Calculated properties

## single gas-phase pair of neutral I and Ir atoms, lowest-energy spin-unrestricted solution found
scalar-relativistic r2SCAN results
excess of α over β electrons at an interatomic distance of 1.5 Å: 2
excess of α over β electrons at an interatomic distance of 1.6 Å: 2
excess of α over β electrons at an interatomic distance of 1.8 Å: 2
excess of α over β electrons at an interatomic distance of 2 Å: 2
excess of α over β electrons at an interatomic distance of 2.2 Å: 2

## single gas-phase pair of neutral Cl and As atoms, lowest-energy spin-unrestricted solution found
scalar-relativistic r2SCAN results
excess of α over β electrons at an interatomic distance of 0.2 Å: 4
excess of α over β electrons at an interatomic distance of 0.25 Å: 2
excess of α over β electrons at an interatomic distance of 0.3 Å: 2
excess of α over β electrons at an interatomic distance of 0.35 Å: 0.00
excess of α over β electrons at an interatomic distance of 0.4 Å: 2
excess of α over β electrons at an interatomic distance of 0.45 Å: 4

## single gas-phase pair of neutral Pd and Pt atoms, lowest-energy spin-unrestricted solution found
scalar-relativistic MP2 results
remark: unlike r2SCAN's
excess of α over β electrons at an interatomic distance of 1.6 Å: 0.00
excess of α over β electrons at an interatomic distance of 1.8 Å: 0.00
excess of α over β electrons at an interatomic distance of 2 Å: 0.00
excess of α over β electrons at an interatomic distance of 2.2 Å: 0.00

## single gas-phase pair of neutral He and Rb atoms, lowest-energy spin-unrestricted solution found
scalar-relativistic r2SCAN results
excess of α over β electrons at an interatomic distance of 0.07 Å: 1
excess of α over β electrons at an interatomic distance of 0.1 Å: 1
excess of α over β electrons at an interatomic distance of 0.125 Å: 1
excess of α over β electrons at an interatomic distance of 0.15 Å: 1
excess of α over β electrons at an interatomic distance of 0.2 Å: 1
excess of α over β electrons at an interatomic distance of 0.25 Å: 1

## an isolated pair of neutral Ca atoms, lowest electronic state found, spin-unrestricted
scalar-relativistic r2SCAN results
remark: spin-contaminated, so the true ground state's may differ
excess of α over β electrons at an interatomic distance of 0.5 Å: 0.00
excess of α over β electrons at an interatomic distance of 2.8 Å: 0.00
excess of α over β electrons at an interatomic distance of 3 Å: 0.00
excess of α over β electrons at an interatomic distance of 3.25 Å: 0.00

## single gas-phase pair of neutral P and Hf atoms, lowest-energy spin-unrestricted solution found
scalar-relativistic CCSD(T) results
remark: less sure, as one determinant describes the pair poorly; unlike r2SCAN's
excess of α over β electrons at an interatomic distance of 1.2 Å: 1

## single gas-phase pair of neutral He and W atoms, lowest-energy spin-unrestricted solution found
scalar-relativistic PBE0 results
remark: unlike r2SCAN's
excess of α over β electrons at an interatomic distance of 0.6 Å: 0.00
excess of α over β electrons at an interatomic distance of 0.7 Å: 0.00
excess of α over β electrons at an interatomic distance of 0.8 Å: 0.00
excess of α over β electrons at an interatomic distance of 0.9 Å: 0.00

## an isolated pair of neutral Sn and W atoms, lowest electronic state found, spin-unrestricted
scalar-relativistic ωB97M-V results
remark: unlike r2SCAN's
excess of α over β electrons at an interatomic distance of 1.2 Å: 0.00
excess of α over β electrons at an interatomic distance of 1.6 Å: 2